Calculated properties

Ti5B4C3 in R-3m was studied in r2SCAN meta-GGA, where its lowest principal value of ρ_e-ph at 300 K from the r2SCAN functional equals 10.05 μΩ-cm.

Within r2SCAN meta-GGA, rhombohedral Ti6Be2BC6 in R-3m, no. 166 is found to have a lowest principal value of ρ_e-ph at 300 K from the r2SCAN functional of 16.23 μΩ-cm, a maximum-to-minimum directional resistivity ratio from the r²SCAN functional of 1.70, an electrical resistivity due to phonon scattering at 77 K, calculated with Ziman's formula and the r2SCAN functional of 0.63 μΩ-cm, a temperature coefficient of the phonon-limited resistivity at 300 K in r2SCAN of 0.560 % per K, a Drude mean free time of electrons at 300 K from the r2SCAN functional of 26.6 fs and a r2SCAN plasma frequency of 3.13 eV.

Within r2SCAN meta-GGA, rhombohedral Sc4Mg9N3 in R-3m, no. 166 is found to have a lowest principal value of ρ_e-ph at 300 K from the r2SCAN functional of 9.93 μΩ-cm, a maximum-to-minimum directional resistivity ratio from the r²SCAN functional of 15.06, an electrical resistivity due to phonon scattering at 77 K, calculated with Ziman's formula and the r2SCAN functional of 1.33 μΩ-cm, a temperature coefficient of the phonon-limited resistivity at 300 K in r2SCAN of 0.412 % per K, a Drude mean free time of electrons at 300 K from the r2SCAN functional of 22.9 fs and a r2SCAN plasma frequency of 3.85 eV.

PtIrO2 in R-3m was studied in r2SCAN meta-GGA, where its lowest principal value of ρ_e-ph at 300 K from the r2SCAN functional equals 7.04 μΩ-cm, its maximum-to-minimum directional resistivity ratio from the r²SCAN functional equals 97.35, its electrical resistivity due to phonon scattering at 77 K, calculated with Ziman's formula and the r2SCAN functional equals 2.34 μΩ-cm, its temperature coefficient of the phonon-limited resistivity at 300 K in r2SCAN equals 0.342 % per K, its τ_Drude(300 K) equals 29.2 fs and its r2SCAN plasma frequency equals 4.00 eV.